Simulation summary

Crystal; Case; Theory; Remark; Result
OH-terminated amorphous Al2O3 (7.2 OH nm⁻²); "C atom (bonded to 3 H and Si; one of 3 alike) of intact adsorbed SiMe3(OEt), adsorption density 0.90 nm⁻²"; HSE06 ΔSCF on r²SCAN+rVV10 geometries; "not checked against measurements; one small patch, and a learned potential made the glass; the surface is metastable, as it has a lower form"; core-level C 1s binding-energy shift (relative to C bonded to 3 H and Si in gaseous SiMe3(OEt)) 0.06 eV
surface of dried amorphous SiO2, with exposed Si atoms under strain and 1.4 free OH per square nanometre; "C atom (bonded to H, 2 C and Mg; C-C 1.37 to 1.48 Å, C-Mg 2.34 Å) of intact adsorbed MgCp2, adsorption density 0.69 nm⁻²"; HSE06 ΔSCF on r²SCAN+rVV10 geometries; "not checked against measurements; one small patch, and a learned potential made the glass; the surface is metastable, as it has a lower form; partly dissociated, with a bond stretched by over 18%; at best metastable, as a reacted form is lower; less sure, as electrons probably drifted into a level that the hole pulls down"; ΔEB(C 1s) relative to C bound to H, 2 C and Mg in the free Mg(C5H5)2 molecule 0.89 eV
aminated monoclinic HfO2(001) (bridging NH2: 3.8 nm⁻², bridging OH: 3.8 nm⁻²); C atom (bonded to H and 2 C) of intact adsorbed hexafluoroacetylacetone (enol), adsorption density 0.95 nm⁻²; r²SCAN ΔSCF on r²SCAN+rVV10 geometries; "not checked against measurements; the surface is metastable, as it has a lower form; at best metastable, as a reacted form is lower; a bond of the surface opens"; "C 1s CLS (ref. C bonded to H and 2 C in Hhfac gas) -2.78 eV; initial-state part of the C 1s shift (relative to C bonded to H and 2 C in gaseous Hhfac) -1.61 eV; final-state (screening) part of the C 1s shift (relative to C bonded to H and 2 C in gaseous Hhfac) -1.17 eV"
SiO2 on polar 4H-SiC surfaces; "C atom (bonded to 2 H at 1.08 to 1.10 Å and 2 Si at 1.95 to 1.98 Å; bonded to the added H; 0.7 Å into the amorphous SiO2 from the interface at the Si face (0001) of 4H-SiC) at interstitial H (charge +1; 1.1 Å into the amorphous SiO2 from the interface at the Si face (0001) of 4H-SiC) in a stack"; HSE06 ΔSCF; "atoms' shifts narrowly missed their lab check; one small model of the interface"; ΔEB(C 1s) relative to the same atom in the defect-free system 0.50 eV
clean (0001) surface of cobalt; "C atom (bonded to 3 H and Pt; one of 3 alike) of intact adsorbed Pt(MeCp)Me3, adsorption density 1.19 nm⁻²"; PBEsol ΔSCF on r²SCAN+rVV10 geometries; "not checked against measurements; at best metastable, as a reacted form is lower; the hole is probably overscreened in this small cell; a charge-transfer final state, so the main line may lie higher"; C 1s XPS chemical shift vs. C bonded to 3 H and Pt in gas-phase (MeCp)PtMe3 (adsorbate-free surface work function added) -0.01 eV
F–Si(100)(2×1) with one Si–F bond per dimer atom; "C atom (bonded to 3 H and Al; one of 2 alike) of intact adsorbed AlMe2Cl, adsorption density 0.85 nm⁻²"; HSE06 ΔSCF on r²SCAN+rVV10 geometries; "not checked against measurements; at best metastable, as a reacted form is lower"; C 1s core-electron binding energy shift (ΔCEBE) relative to C attached to 3 H and Al in an isolated (CH3)2AlCl molecule -0.83 eV
clean (111) surface of copper; "C atom (in C10H14CuO4; bonded to 3 H and C; one of 4 alike) of the adsorbed product of the step Cu(acac)2 → Cu(acac)* + acac*, adsorption density 1.14 nm⁻²"; PBEsol ΔSCF on r²SCAN+rVV10 geometries; "not checked against measurements; the product may have lower forms; the hole is probably overscreened in this small cell"; shift in C 1s core ionisation energy (binding energy plus adsorbate-free surface work function) relative to carbon attached to 4 H in CH4 gas -1.14 eV
β-Si3N4(0001) slab terminated by 6.0 NH2 and 6.0 NH per square nanometer of surface; "C atom (in a molecule with no bond to the surface; bonded to 3 H and N; one of 6 alike) of intact adsorbed ZrCp(NMe2)3, adsorption density 0.67 nm⁻²"; HSE06 ΔSCF on r²SCAN+rVV10 geometries; not checked against measurements; C 1s core-level shift relative to C bonded to 3 H and N in gas-phase ZrCp(NMe2)3 -0.98 eV
clean (111) surface of iridium; "C atom (bonded to O and 2 C, and to Ir of the surface; C-O 1.40 Å, C-C 1.44 to 1.50 Å, C-surface Ir 2.19 Å) of intact adsorbed Ir(acac)3, adsorption density 0.63 nm⁻²"; RPBE ΔSCF on r²SCAN+rVV10 geometries; not checked against measurements; core-level C 1s binding-energy shift (relative to C bonded to O and 2 C in gaseous Ir(acac)3, after adding the adsorbate-free surface's work function) -0.19 eV
clean (110) surface of molybdenum; "C atom (bonded to 3 C and Hf; one of 2 alike) of intact adsorbed Hf(MeCp)2Me(OMe), adsorption density 0.65 nm⁻²"; PBEsol ΔSCF on r²SCAN+rVV10 geometries; "not checked against measurements; partly dissociated, with a bond stretched by over 18%; at best metastable, as a reacted form is lower"; core-level C 1s binding-energy shift (relative to C bonded to 3 C and Hf in gaseous Hf(MeCp)2Me(OMe), after adding the adsorbate-free surface's work function) -0.28 eV
amorphous InGaZnO4 with 6.9 OH per nm²; "C atom (in C10H31N5Ta; bonded to 3 H and N; one of 10 alike) of reacted Ta(NMe2)5 (turned into C10H31N5Ta (with H from the slab, on Ga and O)), coverage 0.86 per nm²"; PBEsol ΔSCF on r²SCAN+rVV10 geometries; "not checked against measurements; one small patch, and a learned potential made the glass; the surface is metastable, as it has a lower form; other products may be lower"; C 1s CLS relative to the C bound to 3 H and N in gas-phase PDMAT -0.11 eV
pristine wurtzite ZnO(10-10); "C atom (in C2H5S; bonded to 2 H, C and S) of reacted EtSH (split into C2H5S (on Zn) and H (on O)), adsorption density 0.75 nm⁻²"; HSE06 ΔSCF on r²SCAN+rVV10 geometries; "not checked against measurements; other products may be lower"; C 1s CLS relative to C bonded to 2 H, C and S in gas-phase ethanethiol -1.28 eV
bare m-ZrO2(-111) surface; "C atom (bonded to 3 H and C; 1.9 Å above the adsorbate-free surface's top heavy atom; one of 2 alike) of intact adsorbed AlEt3, adsorption density 0.75 nm⁻²"; PBEsol ΔSCF on r²SCAN+rVV10 geometries; not checked against measurements; EB(C 1s) − EB(C 1s of C bonded to 3 H and C in gaseous AlEt3) -0.78 eV
hydroxylated SnO2(110) surface of rutile carrying 4.7 terminal plus 4.7 bridging OH per nm²; "C atom (in C4H10Ga; bonded to 2 H, C and Ga; one of 2 alike) of the adsorbed product of the step O-H* + GaEt3 → O-GaEt2* + C2H6, adsorption density 0.78 nm⁻²"; HSE06 ΔSCF on r²SCAN+rVV10 geometries; "not checked against measurements; the product may have lower forms"; CLS of C 1s relative to C bonded to 2 H, C and Ga in triethylgallium vapour -0.82 eV
pristine NiSi(010) in the Pnma setting with b as the smallest lattice parameter; C atom (bonded to O and Co, and to Si of the surface) of intact adsorbed dicobalt hexacarbonyl tert-butylacetylene, adsorption density 0.44 nm⁻²; r²SCAN ΔSCF on r²SCAN+rVV10 geometries; "not checked against measurements; the thin slab distorts; the surface is metastable, as it has a lower form; partly dissociated, with a bond stretched by over 18%; a bond of the surface opens"; "core-level C 1s binding-energy shift (relative to C bonded to O and Co in gaseous CCTBA, a mean over 6 such atoms, after adding the adsorbate-free surface's work function) -3.27 eV; initial-state part of the C 1s shift (relative to C bonded to O and Co in gaseous CCTBA, a mean over 6 such atoms, after adding the adsorbate-free surface's work function) -0.49 eV; final-state (screening) part of the C 1s shift (relative to C bonded to O and Co in gaseous CCTBA, a mean over 6 such atoms, after adding the adsorbate-free surface's work function) -2.78 eV"
clean (0001) surface of ruthenium; C atom (bonded to 2 H, N and C) of intact adsorbed HNEtMe, adsorption density 0.99 nm⁻²; RPBE ΔSCF on r²SCAN+rVV10 geometries; not checked against measurements; core-level C 1s binding-energy shift (relative to C bonded to 2 H, N and C in gaseous HNEtMe, after adding the adsorbate-free surface's work function) -0.67 eV